DFT results

r²SCAN+rVV10 run on fluorine-covered α-cristobalite SiO2(101) at 4.9 F atoms/nm², etch step (*O)SiF3 + HF(g) + H2O(g) → *OH + H2O(g) + SiF4(g) (HF breaking the last Si-O back bond, with H2O as the proton's relay; once the site has reacted with 2 HF), supercell cross-section 1.63 nm² finished: highest occupied level of the slab (before the step, relative to vacuum) = -9.17 eV, lowest unoccupied level of the slab (before the step, relative to vacuum) = -2.26 eV, highest occupied level of the slab (after the step, with any gaseous product gone, relative to vacuum) = -8.86 eV, lowest unoccupied level of the slab (after the step, with any gaseous product gone, relative to vacuum) = -2.09 eV
r²SCAN+rVV10 run on Si(100)-(2×1), with one Cl on each dimer atom, etch step Cl2(g) → Cl (on the site's neighbour Si) + Cl (on the site's own Si), with the surface's Si-Si parted (the first reaction of Cl2 near the Si-O back bond of (*O)(*Si)(*SiCl)SiCl; O inserted in one of its back bonds), 1.18 nm² cell (remark: its k-points omit Γ, so the gap may be too wide) finished: highest occupied level of the slab (before the step, relative to vacuum) = -6.27 eV, lowest unoccupied level of the slab (before the step, relative to vacuum) = -4.56 eV